DFT results

MGGAC run on ScCu4Sb2 in P42/mnm finished: average DOS within approximately ±0.4 eV of the Fermi level = 0.341 states/eV per atom
MS1 run on C6H6BFO2 in P21/c, +1% biaxial strain in the (010) plane finished: calculated smallest direct gap = 4.202 eV
HSE06 run on Li2MgSnS4 in I-4 finished: ΔH_f = -1.2 eV per atom
r2SCAN run on scheelite zirconium orthogermanate, +6.75% shear strain between [100] and [001] (remark: doubtful) finished: directionally averaged hole effective mass (harmonic mean) = 1.300 m_0
PET-OMAD-S (machine-learned potential) run on orthorhombic IrRu₅ in Cmmm, No. 65, -3% biaxial strain in the (001) plane finished: atomic volume = 13 Å^3/atom
r2SCAN run on Mn3C4 in Immm finished: average DOS within approximately ±0.2 eV of the Fermi level = 0.497 states/eV per atom, spin polarization near E_F = -22.27 %, largest single-site spin moment (m_max) = 3.210 Bohr magnetons
MACE-MPA-0+D3(BJ) (machine-learned potential) run on rhombohedral GePTe₃ in R-3, No. 148 finished: compression modulus = 31 GPa
PBEsol run on double perovskite barium iron molybdenum oxide in Fm-3m, No. 225 finished: ΔH_f = -2.4 eV per atom
r2SCAN run on tetragonal ordered Ba₀.₅Sr₀.₅Co₂P₄ in P4/mmm, No. 123 finished: atomic volume = 17 Å^3/atom
PET-OMat-S (machine-learned potential) run on tetragonal PdTa₂O₆ in P4₂/mnm, No. 136 finished: atomic volume = 12 Å^3/atom
LMBJ run on orthorhombic mercury monoxide, -2.4% biaxial strain in the (010) plane, other dimensions held (remark: doubtful: the result may have an error that comes from the set-up or the analysis) finished: directionally averaged hole effective mass (harmonic mean) = 2.040 m_0
WC run on hexagonal thallium cobalt trichloride in P6₃/mmc, No. 194, spins parallel finished: largest single-site spin moment (m_max) = 2.421 Bohr magnetons
PBEsol run on cubic yttrium monoarsenide in Pm-3m, No. 221, on the lattice of YSb finished: calculated band gap E_g = 0.0 eV
LDA run on hexagonal MgSe₂ in P6₃/mmc, No. 194 (remark: doubtful: the cell's symmetry or starting geometry may have kept it from a lower structure) finished: ΔH_f = -0.3 eV per atom
r2SCAN run on cubic La₃Au₃Bi₄ in I-43d, No. 220 finished: unit-cell edge length a = 10.39 Å, calculated density = 10.91 g/cc, average nearest-neighbor distance = 2.999 Å
PBEsol run on cubic CaCuBi in F-43m, No. 216 finished: ΔH_f = -0.5 eV per atom
r2SCAN run on tetragonal NbCo₄Ti₅ in P4/mmm, No. 123 finished: average DOS within approximately ±0.2 eV of the Fermi level = 0.677 states/eV per atom, spin polarization near E_F = 33.46 %, largest single-site spin moment (m_max) = 1.370 Bohr magnetons
LMBJ run on tetragonal ordered CaZr₀.₅Ti₀.₅N₂ in P4mm, No. 99 finished: directionally averaged hole effective mass (harmonic mean) = 0.710 m_0
EAM (force field) run on orthorhombic TiAlMo₅ in Fmm2, No. 42, at 6 GPa finished: atomic volume = 16 Å^3/atom
r2SCAN run on trigonal In₃Ag₂Co₂Sb₃ in P3m1, No. 156, -2.4% uniaxial strain along [1-100] finished: atomic volume = 21 Å^3/atom
HSE06 run on tetragonal MgY₂ in I4/mmm, No. 139, +0.75% biaxial strain in the (100) plane finished: average DOS within approximately ±0.2 eV of the Fermi level = 0.808 states/eV per atom, avg. Fermi velocity v_F = 2.931 10⁵ m/s, E(ε) − E(0) = 0.778 meV atom⁻¹, mean in-plane stress σ_∥ (positive = tensile) = 0.541 GPa
PBEsol run on Mg2Hg6S5Se3 in P3m1, +2.4% biaxial strain in the (11-20) plane, other dimensions held finished: calculated band gap E_g = 0.0 eV
SCAN+rVV10 run on monoclinic V₈CrMo₃ in C2/m, No. 12 finished: average DOS within approximately ±0.4 eV of the Fermi level = 1.123 states/eV per atom
rVV10 run on monoclinic Sn₂H₂Cl₄ in P2₁/c, No. 14, -1% biaxial strain in the (001) plane finished: E(ε) − E(0) = 0.240 meV atom⁻¹, mean in-plane stress σ_∥ (positive = tensile) = -0.155 GPa